DFT results

* LiIn5S8 in F-43m: DD-r2SCANH with spin-orbit coupling calculated band gap 2.07 eV
* Gd2HgO4 in C2/m, #12: r2SCAN+rVV10 bulk modulus 121 GPa
* BaErAgS3 in C2/m, #12: r2SCAN bulk modulus 63 GPa
* Ag2CdSiSe2S2 in C2, #5: the study of doping limits (r2SCAN, against HSE06's band edges) n-type doping limit below the conduction-band bottom 0.67 eV, p-type doping limit above the valence-band top 0.23 eV
* (301) Rh4Pt5 surface in I4/mmm, #139: r2SCAN surface energy 1.87 J/m2
* La2ReO5 in I4/m, #87: r2SCAN+rVV10 density 7.56 g/cm³, energy above competing phases -38 meV/atom, cohesive energy 6.94 eV/atom
* epsilon-Ag3Sn in Pmmn, (021) surface: r2SCAN surface energy 0.70 J/m2
* Li2PbSiO4 in P3121: r2SCAN energy of formation -2.33 eV/atom